* MgCd2ZnTe4 (Amm2): r2SCAN meta-GGA density 5.168 g/cc, average nearest-neighbor distance 2.735 Å, length of lattice vector a 4.537 Å, b-axis length 9.098 Å, lattice parameter c 12.84 Å, mean distance between the tellurium site and the 4 closest atoms 2.783 Å